Calculated properties

DFT-LDA predicts that an arsenic atom occupying a selenium lattice site (site 4 of 4) in TaSSe (space group P3m1, #156) (6.25% As substitution) has an electronic density of states near the Fermi level (within about 0.4 eV) of 0.631 states/eV per atom.

PET-OMat-S (machine-learned potential) predicts that hafnium vanadium hydride (HfV2H4) (space group I4_1/a, #88) has an E_f of -0.32 eV per atom.

DFT (PBE) predicts that Cs3Ba intermetallic (space group Fm-3m, #225) has an electronic density of states near the Fermi level (within about 0.4 eV) of 0.995 states/eV per atom, a shear modulus (VRH average) of 4.70 GPa, an E_Hill of 11.91 GPa and a Poisson's ratio νH in the Hill approximation of 0.269.

PBE0@PBE predicts that Cd2SSe (space group P3m1) has a calculated max. energy gap near EF of 2.475 eV and a calculated gap between the highest occupied and lowest unoccupied levels of 2.475 eV.

DFT (PBEsol) predicts that a neutral missing oxygen atom in α-NaCoO2 (28-atom supercell) has a mean outward relaxation of the nearest neighbours around the defect of -0.047 Å and a max. displacement of host atoms of 0.059 Å.

DFT (PBE) gives a tin atom occupying an aluminum lattice site in B20 PtAl (space group P2_13, #198) (1 of 16 replaced) a substitution energy of 1.71 eV.

DFT (PBEsol) gives Pb substituting for Ti (site 3 of 3) in HfTi5N6 (space group P2/m) (10% Pb) a lattice parameter a of 5.357 Å, a cell length b of 3.086 Å, a c lattice constant of 7.461 Å, an average of the 6 shortest interatomic distances from the doping site of 2.354 Å and a relative change in volume per atom of 6.161 %.

HSE06@PBE predicts that the (010) surface plane of LiPbOI (space group C2/m, #12) (t_film = 4.1 Å) has a valence band maximum below the vacuum level of 6.02 eV.

DFT-LDA gives ThOSe (space group P4/nmm, #129) (remark: doubtful: it includes the strain energy of another functional's geometry) an E_f of -3.17 eV per atom.

optB88-vdW gives the (100) surface plane of Te (space group Cmmm, #65) (t_film = 4.5 Å) a surface formation energy of 0.54 J/m².

DFT (PBEsol) gives a neutral missing silicon atom (next to 3 C) in CSi3 (space group P3m1, #156) (supercell size: 36 atoms, chemical potential limit: Si-rich) a formation energy of -1.15 eV.

DFT (PBE) predicts that a neutral missing magnesium atom (site 1 of 2) in Mg2GeSiN4 (space group P2_1, #4) (32-atom supercell) has a calculated max. energy gap near EF of 2.772 eV and a calculated gap between the highest occupied and lowest unoccupied levels of 0.000 eV.